Simulation summary

According to r²SCAN, Li3FeN2 (space group Pm) has a largest atomic magnetic moment of 3.27 μ_B, a saturation magnetic polarisation J_s of 0.00 T and an energy gain of the FM state over the most stable alternative spin configuration of -469.1 meV per magnetic atom.
At the r²SCAN level, monoclinic K₃CuF₆ (space group #14) (remark: the magnetic order is undecided) shows a largest atomic magnetic moment of 1.22 μ_B, a saturation magnetic polarisation J_s of 0.00 T and an energy gain of the FM state over the most stable alternative spin configuration of 0.0 meV per magnetic atom.